Calculated properties

Crystal & Symmetry & System & Theory & Remark & Result \\
\hline
MnP-type PdSi & Pnma & - & PBEsol+DMFT & - & largest lasting magnetic moment of any d shell in the paramagnetic regime 0.018 μ_B; largest equal-time local magnetic moment of any d shell 0.779 μ_B; QP mass enhancement 1.012 \\
trigonal MnSb$_{2}$O$_{6}$ & P$\bar{3}$1m & - & PBEsol+DMFT & - & largest lasting magnetic moment of any d shell in the paramagnetic regime 4.886 μ_B; largest equal-time local magnetic moment of any d shell 4.897 μ_B \\
rhombohedral NiCa$_{4}$O$_{6}$ & R$\bar{3}$c & Sc$_\text{Ca}$ center (8-fold site), x_Sc = 6.25% & PBEsol+DMFT & - & largest lasting magnetic moment of any d shell in the paramagnetic regime 0.651 μ_B; largest equal-time local magnetic moment of any d shell 1.255 μ_B \\
tetragonal Cu$_{2}$SiSe$_{4}$ & I$\bar{4}$2m & Vac$_\text{Cu}$[0] center, periodic cell with 35 atoms & PBEsol+DMFT & - & largest lasting magnetic moment of any d shell in the paramagnetic regime 0.026 μ_B; largest equal-time local magnetic moment of any d shell 0.452 μ_B \\
CuTiZr & - & (110) thin film, roughly 9 Å in thickness, outermost Cu sites occupied by Au & PBEsol+DMFT & - & largest lasting magnetic moment of any d shell in the paramagnetic regime 0.521 μ_B; largest equal-time local magnetic moment of any d shell 1.740 μ_B; QP mass enhancement 1.181 \\
cubic AlRuSr$_{2}$O$_{6}$ & Fm$\bar{3}$m & - & PBEsol+DMFT & not the ground state & largest lasting magnetic moment of any d shell in the paramagnetic regime 2.304 μ_B; largest equal-time local magnetic moment of any d shell 2.628 μ_B \\
tetragonal Sn$_{2}$Rh$_{2}$Sr(100) & I4/mmm & 6.6 Å thick film & PBEsol+DMFT & - & largest lasting magnetic moment of any d shell in the paramagnetic regime 0.058 μ_B; largest equal-time local magnetic moment of any d shell 1.148 μ_B; QP mass enhancement 1.074 \\
hexagonal Fe$_{3}$Y$_{2}$Si(10$\bar{1}$0) & P6$_{3}$/mmc & 8.8 Å thick film & PBEsol+DMFT & - & largest lasting magnetic moment of any d shell in the paramagnetic regime 2.004 μ_B; largest equal-time local magnetic moment of any d shell 2.380 μ_B \\
orthorhombic TiHfGe & Fmmm & - & PBEsol+DMFT & - & largest lasting magnetic moment of any d shell in the paramagnetic regime 0.310 μ_B; largest equal-time local magnetic moment of any d shell 1.662 μ_B; QP mass enhancement 1.257 \\
Fe14CoSi & Cmmm & neutral Fe vacancy (site 1 of 6), 32-atom cell & PBEsol+DMFT & - & largest lasting magnetic moment of any d shell in the paramagnetic regime 2.043 μ_B; largest equal-time local magnetic moment of any d shell 2.494 μ_B \\
Hf5MnRh4 & P4/mmm & (101) surface, 9.4 Å film & PBEsol+DMFT & - & largest lasting magnetic moment of any d shell in the paramagnetic regime 0.497 μ_B; largest equal-time local magnetic moment of any d shell 1.958 μ_B; QP mass enhancement 1.115 \\
FeGaGe & Fddd & (010) surface, 4.3 Å film & PBEsol+DMFT & - & largest lasting magnetic moment of any d shell in the paramagnetic regime 1.753 μ_B; largest equal-time local magnetic moment of any d shell 2.287 μ_B; QP mass enhancement 3.798 \\
tetragonal IrRuYSi$_{2}$ & I$\bar{4}$m2 & Pd$_\text{Ru}$ center, x_Pd = 20% & PBEsol+DMFT & - & largest lasting magnetic moment of any d shell in the paramagnetic regime 0.021 μ_B; largest equal-time local magnetic moment of any d shell 1.410 μ_B \\
orthorhombic CoTeO$_{3}$(001) & Pnma & 10.5 Å thick film & PBEsol+DMFT & not the ground state & largest lasting magnetic moment of any d shell in the paramagnetic regime 2.889 μ_B; largest equal-time local magnetic moment of any d shell 2.912 μ_B \\
infinite-layer CuCaO$_{2}$ & - & Sc$_\text{Ca}$ center, 1/8 substitution & PBEsol+DMFT & - & largest lasting magnetic moment of any d shell in the paramagnetic regime 0.135 μ_B; largest equal-time local magnetic moment of any d shell 0.725 μ_B \\
tetragonal Pt$_{4}$CoFe$_{3}$(110) & P4/mmm & 3.8 Å thick film & PBEsol+DMFT & - & largest lasting magnetic moment of any d shell in the paramagnetic regime 3.000 μ_B; largest equal-time local magnetic moment of any d shell 3.110 μ_B \\
trigonal CoZr$_{6}$As$_{2}$ & P31m & - & PBEsol+DMFT & - & largest lasting magnetic moment of any d shell in the paramagnetic regime 0.106 μ_B; largest equal-time local magnetic moment of any d shell 1.456 μ_B \\
monoclinic ZnRuO$_{4}$ & P2/c & - & PBEsol+DMFT & - & largest lasting magnetic moment of any d shell in the paramagnetic regime 0.689 μ_B; largest equal-time local magnetic moment of any d shell 1.823 μ_B; QP mass enhancement 1.506 \\
trigonal IrRuMoO$_{6}$ & P3m1 & - & PBEsol+DMFT & - & largest lasting magnetic moment of any d shell in the paramagnetic regime 1.822 μ_B; largest equal-time local magnetic moment of any d shell 2.164 μ_B \\
Ti8Mn2Co5Rh & I4/mmm & - & PBEsol+DMFT & - & largest lasting magnetic moment of any d shell in the paramagnetic regime 0.531 μ_B; largest equal-time local magnetic moment of any d shell 1.803 μ_B; QP mass enhancement 1.462 \\
RhFe$_{5}$ & - & (100) thin film, roughly 13 Å in thickness, outermost Fe sites occupied by Os & PBEsol+DMFT & - & largest lasting magnetic moment of any d shell in the paramagnetic regime 2.228 μ_B; largest equal-time local magnetic moment of any d shell 2.574 μ_B \\
Y$_6$MnSn$_2$ & - & (10$\bar{1}$0) thin film, slab thickness of about 14 Å, surface indexed in the ordered cell & PBEsol+DMFT & - & largest lasting magnetic moment of any d shell in the paramagnetic regime 1.142 μ_B; largest equal-time local magnetic moment of any d shell 2.514 μ_B; QP mass enhancement 1.206 \\
triclinic MnAsSe$_{4}$ & P$\bar{1}$ & - & PBEsol+DMFT & - & largest lasting magnetic moment of any d shell in the paramagnetic regime 2.785 μ_B; largest equal-time local magnetic moment of any d shell 3.106 μ_B \\
monoclinic NiPd$_{2}$Co$_{6}$ & C2/m & - & PBEsol+DMFT & - & largest lasting magnetic moment of any d shell in the paramagnetic regime 1.114 μ_B; largest equal-time local magnetic moment of any d shell 1.718 μ_B; QP mass enhancement 2.727 \\